Within HSE06 on r²SCAN geometries, an In atom (bonded to 5 O and 1 H; to 6 O without the defect; 1.96 Å from the defect) at interstitial H (charge -1; as H on metal; nearest metals In at 1.8 Å, In at 2.0 Å, Zn at 2.9 Å, Zn at 3.1 Å and In at 3.4 Å) in amorphous InZnO_x (In/Zn = 2/1) (remark: such values missed their lab check, which had only other elements; a learned potential made the glass; usually not the lowest form at this charge) is found to have a ¹¹⁵In quadrupolar coupling constant C_Q of -126 MHz.
Within LAK on r²SCAN geometries, an In atom (bonded to 6 O; 2.57 Å from the defect) at interstitial H (charge -1; as a hydroxyl; nearest metals In at 2.4 Å, In at 2.6 Å, In at 2.8 Å, In at 2.8 Å and In at 3.5 Å) in amorphous InGaO_x (In/Ga = 3/1) (remark: such values missed their lab check, which had only other elements; a learned potential made the glass; it may ionize in a larger cell; metals trap two of the electrons, and in HSE06 such forms are almost never as stable as charge +1; includes a lasting rearrangement of the glass) is found to have a ¹¹⁵In quadrupolar coupling constant C_Q of 277 MHz.
An In atom (neighbours O at 2.06, 2.11, 2.13 and 2.17 Å; H at 1.89 Å; nearest metal Zn at 2.99 Å; 1.89 Å from the defect) at an O vacancy holding one H (charge +1; as H on metal; the missing O was bonded to 3 In and 1 Zn; nearest metals In at 2.1 Å, In at 2.2 Å, In at 2.6 Å, Zn at 3.3 Å and In at 3.4 Å) in amorphous In-Zn oxide (In:Zn = 5:1) was studied in LAK on r²SCAN geometries (remark: such values missed their lab check, which had only other elements; a learned potential made the glass), where its ¹¹⁵In quadrupolar coupling constant C_Q equals 237 MHz and its EFG tensor asymmetry equals 0.38.